Computed values

decomposition of surface-bound H2 to 2 surface-bound hydrogen atoms on Mo(321) already carrying 16.2 Si per nm², slab area 1.11 × 10⁻¹⁴ cm² per cell by harmonic transition-state theory on optB88-vdW//rev-vdW-DF2 (remark: the same calculation in rev-vdW-DF2 missed its lab check on clean surfaces' barriers) => log10 kf(200 °C) in s⁻¹ 2.6, log10 kf(300 °C) in s⁻¹ 3.8, log10 kf(400 °C) in s⁻¹ 4.6, log10 of the reverse rate constant in s⁻¹ at 300 °C, per site at unit coverages 4.7, log10 of the reactive sticking coefficient at 300 °C -7.6
Ru(OH)F4* dissociation into RuF4* and OH* on Ru(0001) by harmonic transition-state theory on RPBE//rev-vdW-DF2 => log10 kf(200 °C) in s⁻¹ 8.6, log10 kf(300 °C) in s⁻¹ 9.4, log10 kf(400 °C) in s⁻¹ 10.0, log10 of the reverse rate constant in s⁻¹ at 300 °C, per site at unit coverages 8.4